| formula | system | functional | remark | reaction energy (each species adsorbed separately) [eV] |
|---|---|---|---|---|
| fragmentation of surface-bound Ir(cyclo[C(CHCH₃)CHCHCHCH])(cod) into Ir(cod) and cyclo[C(CHCH₃)CHCHCHCH] adsorbates on iridium (211) | cod: 1,5-cyclooctadiene | r2SCAN+rVV10//rev-vdW-DF2 | this method puts whole depositions too far uphill; an adsorbate's ring lies on the surface, and has nearly left its metal | -1.21 |
| the reaction CCHCHCCHC* → CCHCHC* + CHC* on Rh(111) precovered with 4.0 CO per nm² | 1.01 nm² cell | optB88-vdW//rev-vdW-DF2 | not checked against measurements | 0.34 |
| reaction Al(CH3)2(Cp)* → Al(CH3)(Cp)* + CH3* on Al-terminated Ni2Al3(10-11) | - | rev-vdW-DF2 | this method puts whole depositions too far uphill; an adsorbate's ring lies on the surface, and has nearly left its metal | -0.13 |